Within r²SCAN's bands fitted to HSE06's (with spin-orbit coupling), full-Heusler Fe2TiSi (temperature: 900, bands: hse06, carriers: holes, doping: 19) is found to have a band gap of the bands used, in HSE06 with spin-orbit coupling of 1.93 eV. Within r²SCAN's bands fitted to HSE06's (with spin-orbit coupling), CdSb2 [Pna21] is found to have a band gap of the bands used, in HSE06 with spin-orbit coupling of 1.17 eV. Within r²SCAN's bands fitted to HSE06's (with spin-orbit coupling), Tl2InGaTe4 [P4/nbm] (temperature: 600, bands: hse06, carriers: electrons, doping: 19) is found to have a band gap of the bands used, in HSE06 with spin-orbit coupling of 0.80 eV. PdBr2 [Pnnm] (temperature: 600, bands: hse06, carriers: electrons, doping: 19) was studied in r²SCAN's bands fitted to HSE06's (with spin-orbit coupling), where its band gap of the bands used, in HSE06 with spin-orbit coupling equals 1.91 eV. Ag3Cu8AuO6 [P-1] was studied in r²SCAN's bands fitted to HSE06's (with spin-orbit coupling), where its band gap of the bands used, in HSE06 with spin-orbit coupling equals 1.76 eV. Within r²SCAN's bands fitted to HSE06's (with spin-orbit coupling), Mg3Sb2 [P213] (temperature: 300, bands: hse06, carriers: electrons, doping: 19) is found to have a band gap of the bands used, in HSE06 with spin-orbit coupling of 1.76 eV. Within r²SCAN's bands fitted to HSE06's (with spin-orbit coupling), ordered Cd0.5Zn0.5Sb [Pca21] (temperature: 600, bands: hse06, carriers: electrons, doping: 19) is found to have a band gap of the bands used, in HSE06 with spin-orbit coupling of 0.38 eV. BaAgP [P63/mmc] (temperature: 600, bands: hse06, carriers: holes, doping: 19) was studied in r²SCAN's bands fitted to HSE06's (with spin-orbit coupling), where its band gap of the bands used, in HSE06 with spin-orbit coupling equals 0.74 eV. ordered Mg0.2Zn0.8O [P3m1] was studied in r²SCAN's bands fitted to HSE06's (with spin-orbit coupling), where its band gap of the bands used, in HSE06 with spin-orbit coupling equals 2.72 eV. Within r²SCAN's bands fitted to HSE06's (with spin-orbit coupling), full-Heusler Sr2AuBi (temperature: 600, bands: hse06, carriers: electrons, doping: 19) is found to have a band gap of the bands used, in HSE06 with spin-orbit coupling of 0.39 eV. Cd2GeTe4 [I-4] (temperature: 600, bands: hse06, carriers: electrons, doping: 19) was studied in r²SCAN's bands fitted to HSE06's (with spin-orbit coupling), where its band gap of the bands used, in HSE06 with spin-orbit coupling equals 1.02 eV. Within r²SCAN's bands fitted to HSE06's (with spin-orbit coupling), Cu2HgSiTe4 [Pmn21] is found to have a band gap of the bands used, in HSE06 with spin-orbit coupling of 0.73 eV. alpha-PbO2-type germanium dioxide [Pbcn] (temperature: 300, bands: hse06, carriers: electrons, doping: 19) was studied in r²SCAN's bands fitted to HSE06's (with spin-orbit coupling), where its band gap of the bands used, in HSE06 with spin-orbit coupling equals 3.98 eV. ordered Sn0.5Ge0.5Se [Cm] (temperature: 900, bands: hse06, carriers: holes, doping: 19) was studied in r²SCAN's bands fitted to HSE06's (with spin-orbit coupling), where its band gap of the bands used, in HSE06 with spin-orbit coupling equals 0.45 eV. Within r²SCAN's bands fitted to HSE06's (with spin-orbit coupling), ordered Mg0.125Cd0.875Te2 [P-1] (temperature: 900, bands: hse06, carriers: electrons, doping: 19) is found to have a band gap of the bands used, in HSE06 with spin-orbit coupling of 1.04 eV. Within r²SCAN's bands fitted to HSE06's (with spin-orbit coupling), GePoO4 [I41/a] (temperature: 900, bands: hse06, carriers: electrons, doping: 19) is found to have a band gap of the bands used, in HSE06 with spin-orbit coupling of 3.45 eV. Bi4CuGeIr7Te3Se8 [R3] (temperature: 600, bands: hse06, carriers: electrons, doping: 19) was studied in r²SCAN's bands fitted to HSE06's (with spin-orbit coupling), where its band gap of the bands used, in HSE06 with spin-orbit coupling equals 0.94 eV. InGa12AlN14 [Pmc21] was studied in r²SCAN's bands fitted to HSE06's (with spin-orbit coupling), where its band gap of the bands used, in HSE06 with spin-orbit coupling equals 2.96 eV. sulvanite-type copper tantalum telluride (temperature: 900, bands: hse06, carriers: electrons, doping: 19) was studied in r²SCAN's bands fitted to HSE06's (with spin-orbit coupling), where its band gap of the bands used, in HSE06 with spin-orbit coupling equals 1.58 eV. Within r²SCAN's bands fitted to HSE06's (with spin-orbit coupling), ordered SnTe0.5Se0.5 [P21/m] (temperature: 900, bands: hse06, carriers: electrons, doping: 19) is found to have a band gap of the bands used, in HSE06 with spin-orbit coupling of 0.89 eV. Within r²SCAN's bands fitted to HSE06's (with spin-orbit coupling), Cs2VSbO6 [Pnma] (temperature: 900, bands: hse06, carriers: electrons, doping: 19) is found to have a band gap of the bands used, in HSE06 with spin-orbit coupling of 4.44 eV. Hg2Ni3O8 [C2/m] (temperature: 900, bands: hse06, carriers: electrons, doping: 19) was studied in r²SCAN's bands fitted to HSE06's (with spin-orbit coupling), where its band gap of the bands used, in HSE06 with spin-orbit coupling equals 1.70 eV. Within r²SCAN's bands fitted to HSE06's (with spin-orbit coupling), r-boron nitride [R3m] (temperature: 300, bands: hse06, carriers: holes, doping: 19) is found to have a band gap of the bands used, in HSE06 with spin-orbit coupling of 5.40 eV. RuSbAs [P21/c] (temperature: 600, bands: hse06, carriers: electrons, doping: 19) was studied in r²SCAN's bands fitted to HSE06's (with spin-orbit coupling), where its band gap of the bands used, in HSE06 with spin-orbit coupling equals 0.75 eV. InGaTeSe [R3m] (temperature: 300, bands: hse06, carriers: electrons, doping: 19) was studied in r²SCAN's bands fitted to HSE06's (with spin-orbit coupling), where its band gap of the bands used, in HSE06 with spin-orbit coupling equals 1.04 eV. Pb5Bi4Sn2Te13 [P-1] (temperature: 600, bands: hse06, carriers: electrons, doping: 19) was studied in r²SCAN's bands fitted to HSE06's (with spin-orbit coupling), where its band gap of the bands used, in HSE06 with spin-orbit coupling equals 0.26 eV. PbS5 [P21/m] (temperature: 300, bands: hse06, carriers: holes, doping: 19) was studied in r²SCAN's bands fitted to HSE06's (with spin-orbit coupling), where its band gap of the bands used, in HSE06 with spin-orbit coupling equals 0.67 eV. CaPb2SnTe4 [R-3m] (temperature: 900, bands: hse06, carriers: electrons, doping: 19) was studied in r²SCAN's bands fitted to HSE06's (with spin-orbit coupling), where its band gap of the bands used, in HSE06 with spin-orbit coupling equals 0.53 eV. Within r²SCAN's bands fitted to HSE06's (with spin-orbit coupling), GaAl3Sb4 [P-43m] is found to have a band gap of the bands used, in HSE06 with spin-orbit coupling of 0.90 eV. Within r²SCAN's bands fitted to HSE06's (with spin-orbit coupling), Sr3LaBi3 [P213] (temperature: 600, bands: hse06, carriers: electrons, doping: 19) is found to have a band gap of the bands used, in HSE06 with spin-orbit coupling of 0.54 eV. Within r²SCAN's bands fitted to HSE06's (with spin-orbit coupling), InSbSe [Pm] is found to have a band gap of the bands used, in HSE06 with spin-orbit coupling of 1.30 eV. Within r²SCAN's bands fitted to HSE06's (with spin-orbit coupling), hexaindium heptasulfide [P21/m] (temperature: 900, bands: hse06, carriers: holes, doping: 19) is found to have a band gap of the bands used, in HSE06 with spin-orbit coupling of 0.81 eV.